Calculated properties

CsLiS (P4/nmm) / time-dependent LDA / energy of the dominant peak in the electron energy-loss spectrum from time-dependent DFT: 20.8 eV
tetragonal TcIr3PtBe3 (I4/mmm) / time-dependent r2SCAN / energy of the dominant peak in the electron energy-loss spectrum from time-dependent DFT: 28.2 eV
trigonal PtB (P-3m1) / time-dependent LDA / energy of the dominant peak in the electron energy-loss spectrum from time-dependent DFT: 29.5 eV
rhombohedral Li3AlCl6 (R3) / time-dependent LDA / energy of the dominant peak in the electron energy-loss spectrum from time-dependent DFT: 20.9 eV
LaAl3S6 (R3) / time-dependent LDA / energy of the dominant peak in the electron energy-loss spectrum from time-dependent DFT: 18.3 eV
rhombohedral Al3O3N (R-3m) / time-dependent r2SCAN / energy of the dominant peak in the electron energy-loss spectrum from time-dependent DFT: 25.2 eV
Pt4B (Pmma) / time-dependent LDA / energy of the dominant peak in the electron energy-loss spectrum from time-dependent DFT: 31.3 eV
hexagonal La3MgAlSe7 (P63) / time-dependent r2SCAN / energy of the dominant peak in the electron energy-loss spectrum from time-dependent DFT: 16.5 eV
tetragonal LiBS2 (I-42d) / time-dependent r2SCAN / energy of the dominant peak in the electron energy-loss spectrum from time-dependent DFT: 21.0 eV
rhombohedral KSbCl6 (R-3m) / time-dependent LDA / energy of the dominant peak in the electron energy-loss spectrum from time-dependent DFT: 21.2 eV
orthorhombic LiAlS2 (Pmc21) / time-dependent LDA / energy of the dominant peak in the electron energy-loss spectrum from time-dependent DFT: 17.7 eV
tetragonal RuIr2Be (P4/mmm) / time-dependent r2SCAN / energy of the dominant peak in the electron energy-loss spectrum from time-dependent DFT: 30.5 eV
tetragonal LiCaSnN (I4mm) / time-dependent r2SCAN / energy of the dominant peak in the electron energy-loss spectrum from time-dependent DFT: 14.2 eV
tetragonal Os2Be (I4/mmm) / time-dependent LDA / energy of the dominant peak in the electron energy-loss spectrum from time-dependent DFT: 29.5 eV
rhombohedral LiHCl2 (R-3m) / time-dependent LDA / energy of the dominant peak in the electron energy-loss spectrum from time-dependent DFT: 19.4 eV
cubic Ra2NiCl6 (Fm-3m) / time-dependent LDA / energy of the dominant peak in the electron energy-loss spectrum from time-dependent DFT: 23.4 eV
Li2PbSiS4 (I-42m) / time-dependent r2SCAN / energy of the dominant peak in the electron energy-loss spectrum from time-dependent DFT: 17.6 eV
rhombohedral CsPCl6 (R-3) / time-dependent LDA / energy of the dominant peak in the electron energy-loss spectrum from time-dependent DFT: 22.8 eV
hexagonal RaVS3 (P63/mmc) / time-dependent LDA / energy of the dominant peak in the electron energy-loss spectrum from time-dependent DFT: 22.6 eV
GeSiO4 (I41md) / time-dependent r2SCAN / energy of the dominant peak in the electron energy-loss spectrum from time-dependent DFT: 27.3 eV
Li2Mo3Ir15 (C2/m) / time-dependent r2SCAN / energy of the dominant peak in the electron energy-loss spectrum from time-dependent DFT: 30.7 eV
monoclinic K2LiCaAu (P21/m) / time-dependent r2SCAN / energy of the dominant peak in the electron energy-loss spectrum from time-dependent DFT: 3.8 eV
tetragonal Li2BeSiS4 (I-4) / time-dependent r2SCAN / energy of the dominant peak in the electron energy-loss spectrum from time-dependent DFT: 19.3 eV
rhombohedral Os2Pt (R-3m) / time-dependent r2SCAN / energy of the dominant peak in the electron energy-loss spectrum from time-dependent DFT: 32.5 eV